{"formula": "Mo₄WSc", "sg": "C2/m, #12", "xc": "PET-MAD-S 1.6 (machine-learned potential)", "remark": "without LO-TO splitting", "highest Γ-point phonon frequency [cm-1]": 283}
{"formula": "IrFeCaGe₂", "sg": "I-4m2, #119", "xc": "DFT-LDA", "remark": "without LO-TO splitting", "highest Γ-point phonon frequency [cm-1]": 293}